First-principles data

crystal & space group & theory & remark & E$_{form}$ [eV atom⁻¹] & measured \\
\hline
HgAu$_{3}$LiHf & Cm & r2SCAN & - & -0.35 & - \\
ZnInScSe$_{3}$ & P2$_{1}$/m & PBEsol & - & -0.95 & - \\
zinc-blende beryllium oxide & - & PBEsol & - & -2.84 & BeO (α, P63mc): formation enthalpy -598.73 kJ/mol (298 K) \\
ScGe$_{2}$BiTe$_{5}$ & R3m & LDA & - & -0.41 & - \\
hexagonal Pd$_{2}$Ge & - & r²SCAN+SOC & - & -0.52 & - \\
SnCdBeSiP$_{4}$ & I$\bar{4}$ & vdW-DF3-opt1 & - & -0.18 & - \\
PtY$_{2}$Te & R3m & r²SCAN+SOC & doubtful: it includes the strain energy of another functional's geometry & -1.43 & - \\
FeCrLa$_{2}$B$_{8}$ & Amm2 & r2SCAN & - & -0.42 & - \\
NiTi2O5 & Cmcm & r2SCAN & - & -2.76 & - \\
Ga$_{2}$In$_{2}$S$_{3}$Se$_{3}$ & R3 & PBEsol & - & -0.49 & - \\
BiNbTi$_{2}$Zr$_{4}$ & Amm2 & PBEsol & - & -0.05 & - \\
In$_{4}$BiLa$_{3}$O$_{12}$ & Pm & PBEsol+D3 & doubtful: it includes the strain energy of another functional's geometry & -2.39 & - \\